Formula & Space group & Case & Theory & Remark & Result \\
\hline
MoSi & P213 & (001)-oriented surface, film 9.8 angstroms in thickness & r2SCAN & - & electronic density of states near the Fermi level (within about 0.2 eV) 0.677 states/eV per atom \\
Ni3Pd & - & (111) film, about 8 Å thick, with Au for the outermost Ni & PBE & doubtful & net magnetic moment μ 0.28 μB per atom \\